Calculated properties

1. hexagonal magnesium chromium nitride (Mg3CrN3) (P63/mmc, #194): DFT-r2SCAN absolute value of eQV_zz/h at the chromium nucleus 26.2 MHz, highest-frequency Cr NQR line 14.0 MHz, electric field gradient Vzz at N 3.74 ×10²¹ V/m², asymmetry parameter of the electric field gradient at N 0.04, absolute value of eQV_zz/h at the nitrogen nucleus 1.85 MHz, highest-frequency N NQR line 1.41 MHz
2. tetragonal magnesium palladium antimonide (MgPd6Sb) (P4/mmm, #123): DFT-r2SCAN absolute value of eQV_zz/h at the antimony nucleus 9.20 MHz, highest-frequency Sb NQR line 2.76 MHz
3. TaRuAs (Pnma): DFT-r2SCAN absolute value of eQV_zz/h at the ruthenium nucleus 7.47 MHz, highest-frequency Ru NQR line 1.99 MHz, electric field gradient Vzz at As 1.76 ×10²¹ V/m², asymmetry parameter of the electric field gradient at As 0.28, absolute value of eQV_zz/h at the arsenic nucleus 13.2 MHz, highest-frequency As NQR line 6.69 MHz
4. TbNi2Ge2 (I4/mmm): DFT-r2SCAN absolute value of eQV_zz/h at the germanium nucleus 37.2 MHz, highest-frequency Ge NQR line 6.20 MHz
5. tetragonal V-Mn-Ru compound V3MnRu2 (P4/mmm, #123): DFT-r2SCAN absolute value of eQV_zz/h at the ruthenium nucleus 3.98 MHz, highest-frequency Ru NQR line 1.19 MHz
6. tetragonal Mg-Hf-Ti compound MgHfTi (P4/nmm, #129): DFT-r2SCAN absolute value of eQV_zz/h at the hafnium nucleus 121 MHz, highest-frequency Hf NQR line 25.9 MHz, electric field gradient Vzz at Ti -0.79 ×10²¹ V/m², asymmetry parameter of the electric field gradient at Ti 0.00, absolute value of eQV_zz/h at the titanium nucleus 4.69 MHz, highest-frequency Ti NQR line 1.00 MHz
7. Nb6ZnIn (Cmmm): DFT-r2SCAN absolute value of eQV_zz/h at the indium nucleus 63.9 MHz, highest-frequency In NQR line 10.5 MHz
8. orthorhombic nickel bismuth antimonide (NiBiSb) (Pmn21, #31): DFT-r2SCAN absolute value of eQV_zz/h at the bismuth nucleus 235 MHz, highest-frequency Bi NQR line 38.8 MHz, electric field gradient Vzz at Sb 12.7 ×10²¹ V/m², asymmetry parameter of the electric field gradient at Sb 0.32, absolute value of eQV_zz/h at the antimony nucleus 167 MHz, highest-frequency Sb NQR line 49.1 MHz